DFT results

Calculations on NiCoZrHf [Amm2] with PET-OMat-S (machine-learned potential) yield a min. optical phonon freq. at Γ (imag. as negative) of 108.5 cm^-1.